{"compound": "C3H5N3O8", "space_group": "Cmc2_1, #36", "system": "ε_biax = -1.5% in the (001) plane", "method": "HSE06+D3(BJ)", "CBM effective mass [m0]": 5.74}
{"compound": "CsAlS2", "space_group": "R-3m, #166", "method": "AK13", "CBM effective mass [m0]": 0.48}
{"compound": "C4H10Se", "space_group": "P1, #1", "system": "ε_biax = +0.5% in the (010) plane", "method": "LDA", "remark": "doubtful", "CBM effective mass [m0]": 1.53}
{"compound": "C30H18", "space_group": "P2_1/c, #14", "system": "at 2 gigapascals", "method": "LDA", "CBM effective mass [m0]": 1.82}
{"compound": "Li2Y2SiS6", "space_group": "Cc", "method": "HSE06", "CBM effective mass [m0]": 1.08}
{"compound": "SrTa2V2O11", "space_group": "Cm, #8", "method": "mTASK", "CBM effective mass [m0]": 1.16}
{"compound": "K2CdSiSe4", "space_group": "I-42m, #121", "method": "MS0", "CBM effective mass [m0]": 0.25}
{"compound": "orthorhombic perovskite potassium niobate", "system": "at 10 gigapascals", "method": "PBEsol", "CBM effective mass [m0]": 0.40}